{"formula": "clean C54-TiSi₂(001)", "case": "surface Ti atom (bonded to 9 Si, and to N of the adsorbate; 2.1 Å below the adsorbate-free surface's top heavy atom) beside reacted NF3 (split into N (on Si and Ti), F (on Si) and 2 × F (on Ti)), 0.64 nm⁻² coverage", "xc": "RPBE ΔSCF on r2SCAN+rVV10 geometries", "remark": "its lab check passed, but had no case like this; the thin slab distorts; the surface is metastable, as it has a lower form; other products may be lower", "Ti 2p3/2 BE shift from the substrate signal [eV]": 0.29}
{"formula": "clean TiN(100)", "case": "surface Ti atom (bonded to 5 N, and to N of the adsorbate; level with the adsorbate-free surface's top heavy atom; one of 3 alike) beside intact adsorbed ZrCp(NMe2)3, 0.86 nm⁻² coverage", "xc": "PBEsol ΔSCF on r2SCAN+rVV10 geometries", "remark": "its lab check passed, but had no case like this", "Ti 2p3/2 BE shift from the substrate signal [eV]": 0.15}